Simulation summary

Sr2PdO3 (Immm, orthorhombic)
functional: HSE06 with spin-orbit coupling where it matters, at 300 K
density-of-states mass of the electrons in HSE06: 2.20 mₑ